Compound, Case, Method, Result
beta1-trinickel silicide, "indium on the nickel site (InNi), 1 in every 24 substituted", AM05, density of states within about 0.4 eV of the Fermi energy 0.500 states/eV per atom
RuIr3Co, "(001) film, ~10 Å thick, indexed on the ordered crystal's axes, outermost Ir replaced by Rh", LDA, net magnetization 0.2 Bohr magnetons per atom